Simulation summary

optB88-vdW on rev-vdW-DF2 geometries gives an ordered monolayer of the alkyne C14H26 (C-H* + R-C≡CH → C-CH=CHR*, R = dodecyl) on diamond(111), with one H on each top C atom (4.56 molecules per nm², 1 per cell) (remark: this kind of calculation missed its lab check; such changes were mostly too negative) a coating-induced work function change Δφ from the vacuum level shift under flat-band conditions of -0.41 eV.